{"formula": "Ge₃Si₃C₂", "sg": "Pm", "case": "+1.5% (001) biaxial strain", "xc": "r²SCAN", "lattice constant a [Å]": 6.037, "lattice parameter b [Å]": 3.567, "c [Å]": 6.141, "crystallographic density D_x [g/cm3]": 4.096, "average nearest-neighbor distance ⟨d_NN⟩ [Å]": 2.001, "shortest C–neighbor distance in the first coordination shell [Å]": 1.579}
{"formula": "Tl₃SeO₄F", "sg": "I4/mcm", "xc": "GGA-PBEsol", "remark": "doubtful: two programs disagree under PBEsol", "average electron effective mass [mₑ]": 0.52}
{"formula": "PdAu₂", "sg": "C2/m", "case": "-1.2% strain applied along the [010] axis", "xc": "r²SCAN", "distance from palladium to the furthest atom in its first coordination sphere [Å]": 2.915, "strain averaged over the two transverse directions [%]": 0.529}
{"formula": "ZrMo₂CrN₄", "sg": "P3m1", "xc": "LDA", "remark": "doubtful: it includes the strain energy of another functional's geometry", "E_f [eV atom⁻¹]": -0.96}